{"compound": "VSiC2", "space_group": "Pmn21", "method": "HSE06 hybrid DFT", "remark": "doubtful: it includes the strain energy of another functional's geometry", "formation energy [eV per atom]": 0.05}